Ga on the Zr site next to Sc on the Zr site (Ga_Zr–Sc_Zr) in m-zirconium dioxide (charge -1, spin 1/2, about C1 symmetry, nucleus: Zr with 7 O at 2.05 to 2.27 Å, 3.68 Å from the atom with the most spin) was studied in r2SCAN on HSE06 geometries (remark: this charge is never the stable one; the isotropic part is numerically unsure by about 3 MHz; the isotropic part lacks core polarization; in a test radical the isotropic part was over 25% off the all-electron value), where its isotropic component of the ⁹¹Zr hyperfine tensor equals 0.71 MHz.